r²SCAN predicts that ScTiNiCu [F-43m, cubic] has a R at λ = 450 nm of 41 %, a R at λ = 550 nm of 33 %, a R at λ = 633 nm of 49 % and a R at λ = 650 nm of 50 %.

r²SCAN+rVV10 gives La6GeAs5 [C2/m] a R at λ = 450 nm of 29 %, a R at λ = 550 nm of 30 %, a R at λ = 633 nm of 31 % and a R at λ = 650 nm of 31 %.

r²SCAN predicts that CoNiP [Pnma] has a R at λ = 450 nm of 47 %, a R at λ = 550 nm of 52 %, a R at λ = 633 nm of 54 % and a R at λ = 650 nm of 54 %.

r²SCAN predicts that Ti4CrIn3 [P4/mmm, tetragonal] has a R at λ = 450 nm of 48 %, a R at λ = 550 nm of 50 %, a R at λ = 633 nm of 51 % and a R at λ = 650 nm of 52 %.

r²SCAN predicts that Ti4AlC2Bi [P-6m2, hexagonal] has a R at λ = 450 nm of 42 %, a R at λ = 550 nm of 49 %, a R at λ = 633 nm of 53 % and a R at λ = 650 nm of 53 %.

r²SCAN gives Ca3LaAu2 [Pmc2_1, orthorhombic] a R at λ = 450 nm of 60 %, a R at λ = 550 nm of 63 %, a R at λ = 633 nm of 64 % and a R at λ = 650 nm of 64 %.

r²SCAN gives Ni2AlSi [P2_1, monoclinic] a R at λ = 450 nm of 53 %, a R at λ = 550 nm of 53 %, a R at λ = 633 nm of 51 % and a R at λ = 650 nm of 51 %.

r²SCAN gives HfZr2P [Cmcm] a R at λ = 450 nm of 50 %, a R at λ = 550 nm of 54 %, a R at λ = 633 nm of 55 % and a R at λ = 650 nm of 56 %.